{"compound": "Cr₄V₃", "space_group": "No. 160", "method": "PBEsol", "lowest optical phonon at the zone centre (negative if imaginary) [cm⁻¹]": 225.2}
{"compound": "Co₂NbMg", "space_group": "No. 225", "method": "SevenNet-0 (machine-learned potential)", "lowest optical phonon at the zone centre (negative if imaginary) [cm⁻¹]": 111.9}
{"compound": "Pt₂La₂SbP", "space_group": "No. 156", "method": "PBEsol", "lowest optical phonon at the zone centre (negative if imaginary) [cm⁻¹]": 59.43}
{"compound": "La3Ag2Ga4", "space_group": "C2/m", "method": "PBEsol", "lowest optical phonon at the zone centre (negative if imaginary) [cm⁻¹]": 44.43}
{"compound": "Sb₃AsS₆", "space_group": "No. 11", "method": "rVV10", "lowest optical phonon at the zone centre (negative if imaginary) [cm⁻¹]": 16.55}
{"compound": "Zn₂CuTa", "space_group": "No. 99", "method": "PET-OMat-S (machine-learned potential)", "lowest optical phonon at the zone centre (negative if imaginary) [cm⁻¹]": 102.8}
{"compound": "VTiGe", "space_group": "No. 129", "method": "MACE-MPA-0 (machine-learned potential)", "lowest optical phonon at the zone centre (negative if imaginary) [cm⁻¹]": 118.6}
{"compound": "Al₃Ga₃Zn₂", "space_group": "No. 71", "method": "PBEsol", "lowest optical phonon at the zone centre (negative if imaginary) [cm⁻¹]": 42.53}
{"compound": "BeTl2GeTe4", "space_group": "I-42m", "method": "PBEsol", "lowest optical phonon at the zone centre (negative if imaginary) [cm⁻¹]": 21.63}
{"compound": "AlAg₂SrSe₄", "space_group": "No. 23", "method": "PET-OMAD-S (machine-learned potential)", "lowest optical phonon at the zone centre (negative if imaginary) [cm⁻¹]": 40.02}
{"compound": "Pt₅Rh", "space_group": "No. 65", "method": "PET-MAD-S 1.6 (machine-learned potential)", "lowest optical phonon at the zone centre (negative if imaginary) [cm⁻¹]": 95.99}
{"compound": "HfAuAg", "space_group": "P4/mmm", "method": "PBEsol", "lowest optical phonon at the zone centre (negative if imaginary) [cm⁻¹]": 61.62}
{"compound": "GaPtGe", "space_group": "No. 216", "method": "MACE-MPA-0 (machine-learned potential)", "lowest optical phonon at the zone centre (negative if imaginary) [cm⁻¹]": 139.6}
{"compound": "NaAlI4", "space_group": "I-4", "method": "PBEsol", "lowest optical phonon at the zone centre (negative if imaginary) [cm⁻¹]": 18.19}
{"compound": "HfZrBiSb", "space_group": "P-3m1", "method": "PBEsol", "lowest optical phonon at the zone centre (negative if imaginary) [cm⁻¹]": 67.55}
{"compound": "In₂Hf₅", "space_group": "No. 12", "method": "PBEsol", "lowest optical phonon at the zone centre (negative if imaginary) [cm⁻¹]": 57.37}
{"compound": "Y2Au2Bi", "space_group": "P4/mbm", "method": "PBEsol", "lowest optical phonon at the zone centre (negative if imaginary) [cm⁻¹]": 42.82}
{"compound": "BiSnCuSe₃", "space_group": "No. 11", "method": "PBEsol", "lowest optical phonon at the zone centre (negative if imaginary) [cm⁻¹]": 15.45}
{"compound": "AgMgF₄", "space_group": "No. 14", "method": "PBEsol", "lowest optical phonon at the zone centre (negative if imaginary) [cm⁻¹]": 37.42}
{"compound": "Zn₂Hg₃SeTe₄", "space_group": "No. 44", "method": "Stillinger-Weber (force field)", "lowest optical phonon at the zone centre (negative if imaginary) [cm⁻¹]": 32.68}
{"compound": "AuYSi", "space_group": "No. 187", "method": "PBEsol", "remark": "doubtful: it relaxed to a cell whose proportions differ from the given one's by over 8%", "lowest optical phonon at the zone centre (negative if imaginary) [cm⁻¹]": 85.80}
{"compound": "Al₄GaPSb₄", "space_group": "No. 44", "method": "PBEsol", "lowest optical phonon at the zone centre (negative if imaginary) [cm⁻¹]": 53.15}
{"compound": "PtCoIr₂", "space_group": "No. 99", "method": "PET-OMat-S (machine-learned potential)", "lowest optical phonon at the zone centre (negative if imaginary) [cm⁻¹]": 86.79}
{"compound": "Al₃Ga₂As₄Sb", "space_group": "No. 44", "method": "PBEsol", "lowest optical phonon at the zone centre (negative if imaginary) [cm⁻¹]": 49.50}
{"compound": "Zn₃Hg₂Se₄Te", "space_group": "No. 160", "method": "PBEsol", "lowest optical phonon at the zone centre (negative if imaginary) [cm⁻¹]": 19.34}
{"compound": "Al₄GaAsSb₄", "space_group": "No. 44", "method": "PBEsol", "lowest optical phonon at the zone centre (negative if imaginary) [cm⁻¹]": 52.23}
{"compound": "AgSr₄", "space_group": "No. 87", "method": "PBEsol", "lowest optical phonon at the zone centre (negative if imaginary) [cm⁻¹]": 38.13}
{"compound": "Co₃Fe₂Mn", "space_group": "No. 123", "method": "MEAM (force field)", "lowest optical phonon at the zone centre (negative if imaginary) [cm⁻¹]": 145.8}
{"compound": "TiSnS3Se", "space_group": "Imm2", "method": "PBEsol", "lowest optical phonon at the zone centre (negative if imaginary) [cm⁻¹]": 34.51}
{"compound": "AuAg₃S₂", "space_group": "No. 72", "method": "PET-OMAD-S (machine-learned potential)", "remark": "doubtful: it relaxed to a cell whose proportions differ from the given one's by over 8%", "lowest optical phonon at the zone centre (negative if imaginary) [cm⁻¹]": 20.73}
{"compound": "Co₄TaTi₅", "space_group": "No. 123", "method": "MACE-MPA-0 (machine-learned potential)", "lowest optical phonon at the zone centre (negative if imaginary) [cm⁻¹]": 51.96}
{"compound": "Sc2BiSe", "space_group": "R3m", "method": "PET-OMAD-S (machine-learned potential)", "lowest optical phonon at the zone centre (negative if imaginary) [cm⁻¹]": 98.44}